Simulation summary

orthorhombic Sr2SnS4(010)/orthorhombic BaMgF4(010) junction by r2SCAN+rVV10 with HSE06 band edges => valence-band offset (Sr2SnS4 minus BaMgF4) 4.79 eV, conduction-band offset (Sr2SnS4 minus BaMgF4) -1.09 eV
monoclinic Bi2Se3O10(100)/tetragonal PtS(112) junction by r2SCAN+rVV10 with HSE06 band edges => valence-band offset (Bi2Se3O10 minus PtS) -2.42 eV